Experiment gives unstrained MnCr2O4 (phase not stated) a saturation moment per atom of 0.171 μB (4.2 K, measured at 10 kOe). According to WC, manganese(II) chromite (space group I41md) (-1.5% (100) biaxial strain) has a net magnetic moment of 0.00 μB per atom.

According to DFT-PBEsol, Ga5InP6 (space group P3m1) has a density of 4.290 g/cm³, a mean distance to the nearest neighbour of 2.364 Å, a lattice constant a of 3.894 Å, a lattice constant c of 19.14 Å and a mean distance from the In site to its 4 nearest neighbours of 2.483 Å.

According to optB88-vdW, Si5C3Ge2 (space group P3m1) (remark: doubtful: it includes the strain energy of another functional's geometry) has a formation energy of 0.14 eV per atom.

At the DFT-PBEsol level, ordered Zr0.75Ti0.25O2 (space group R-3m) shows a volume of 10.4 Å³ per atom.